Simulation summary

HfIn2(0 1 0) slab (space group Cmmm, orthorhombic), 13.5 Å film by r2SCAN+SOC -> electron work function 3.91 eV
Al8CaNi4 (space group C2/m, monoclinic), neutral antisite Ca on the Ni sublattice (CaNi), 26-atom cell, from the pure elements by DFT (LDA) (remark: doubtful: it includes the strain energy of another functional's geometry) -> defect formation energy 3.76 eV
Au3Ni2PdSn6(10-10) slab (space group P-3m1, trigonal), 7.1 Å film by DFT-r2SCAN -> E_surf 0.89 J m⁻²
IrO4Sc(0 0 1) slab (space group P21/c, monoclinic), 7.0 Å film by DFT-PBEsol -> electron work function 5.70 eV
LaYAgAl (space group F-43m), (110) surface, 5.2 Å film by PET-OMAD-S (machine-learned potential) -> E_surf 0.85 J m⁻²
IrMg4Rh3 (space group R-3m, rhombohedral), Mg-site Cd (CdMg) (next to 3 Ir and 5 Rh), 1 in 16 by mBEEF -> electronic density of states near the Fermi level (within about 0.4 eV) 0.672 states/eV per atom
AuMg2Rh(1 1 0) slab (space group Fm-3m, cubic), 6.7 Å film by DFT-r2SCAN -> electronic density of states near the Fermi level (within about 0.2 eV) 0.420 states/eV per atom
CoGe4La2Pd3 (space group P4mm, tetragonal), La-site Y (YLa) (18-fold site), 1 in 8 by MACE-MPA-0 (machine-learned potential) -> ΔE_sub 0.17 eV